| Compound | Symmetry | System | Theory | Nearest H–Si separation [angstrom] | Nearest H–Ta separation [angstrom] | d(H–nearest ideal Si site) [angstrom] |
|---|---|---|---|---|---|---|
| tantalum disilicide (TaSi2) | P6222 | H interstitial defect, H at its preferred site, with 2 Si and 2 Ta in its coordination shell | r²SCAN | 1.86 | 1.90 | 1.72 |